Simulation summary

[DFT-PBEsol] Ba₃SrNb₂O₉ (space group #164), (101̄0)-plane biaxial strain: -4.5% (remark: without LO-TO splitting): highest zone-center phonon frequency = 848 cm-1